DFT results

DFT (PBEsol) gives AlVC2 (#166) (in the AlNbC2 lattice) a basal-plane ρλ of 14.77 10⁻¹⁶ Ω m² and a ρ0λ along c of 15.42 10⁻¹⁶ Ω m².

DFT (PBE) gives Ta (Im-3m) (+3% biaxial strain in the (001) plane, other dimensions held) a basal-plane ρλ of 4.699 10⁻¹⁶ Ω m², a ρ0λ along c of 4.342 10⁻¹⁶ Ω m², a strain energy Es of 40.13 meV/atom and an average in-plane stress (tensile positive) of 11.15 GPa.

r2SCAN meta-GGA predicts that Ta3WC2 (#156) has a basal-plane ρλ of 16.31 10⁻¹⁶ Ω m², a ρ0λ along c of 14.27 10⁻¹⁶ Ω m², a ν (Hill average) of 0.273, a longitudinal wave velocity of the polycrystalline aggregate of 5.630 km s⁻¹, a vt (polycrystal) of 3.146 km s⁻¹ and a θD from the mean sound velocity of 438.6 K.

DFT (PBEsol) predicts that Lu (P63/mmc) (+2% uniaxial strain along [0001], other dimensions held) has a basal-plane ρλ of 13.46 10⁻¹⁶ Ω m², a ρ0λ along c of 5.932 10⁻¹⁶ Ω m², a strain energy Es of 3.712 meV/atom and a uniaxial stress σ (positive in tension) of 1.930 GPa.

DFT (PBEsol) gives PdTe2 (palladium ditelluride) (#164) (+1.6% equibiaxial strain in (0001), other strain components zero) a basal-plane ρλ of 12.16 10⁻¹⁶ Ω m², a ρ0λ along c of 15.31 10⁻¹⁶ Ω m², a strain energy Es of 6.680 meV/atom and an average in-plane stress (tensile positive) of 2.687 GPa.

DFT (PBEsol) gives NiAs-type SnCu (P63/mmc) (at 2 GPa) a basal-plane ρλ of 8.367 10⁻¹⁶ Ω m² and a ρ0λ along c of 10.07 10⁻¹⁶ Ω m².

DFT (PBEsol) predicts that Al (aluminum) (#225) (biaxially strained by +1.5% in the (001) plane) has a basal-plane ρλ of 4.999 10⁻¹⁶ Ω m² and a ρ0λ along c of 5.185 10⁻¹⁶ Ω m².

DFT-LDA predicts that hcp rhenium has a basal-plane ρλ of 6.607 10⁻¹⁶ Ω m² and a ρ0λ along c of 4.395 10⁻¹⁶ Ω m².

DFT (PBEsol) predicts that C11b TaNi2 has a basal-plane ρλ of 12.09 10⁻¹⁶ Ω m² and a ρ0λ along c of 15.18 10⁻¹⁶ Ω m².

PW91 gives BaAu2 (#191) a basal-plane ρλ of 20.01 10⁻¹⁶ Ω m² and a ρ0λ along c of 37.15 10⁻¹⁶ Ω m².

DFT (PBEsol) gives TiAl3-type NbGa3 (biaxially strained by -1.5% in the (001) plane) a basal-plane ρλ of 51.67 10⁻¹⁶ Ω m², a ρ0λ along c of 32.87 10⁻¹⁶ Ω m², a strain energy Es of 7.797 meV/atom and an average in-plane stress (tensile positive) of -5.605 GPa.

DFT (PBEsol) gives Nb2WCN2 (#187) a basal-plane ρλ of 17.21 10⁻¹⁶ Ω m², a ρ0λ along c of 140.6 10⁻¹⁶ Ω m², a ν (Hill average) of 0.246, a longitudinal wave velocity of the polycrystalline aggregate of 7.587 km s⁻¹, a vt (polycrystal) of 4.401 km s⁻¹ and a θD from the mean sound velocity of 661.5 K.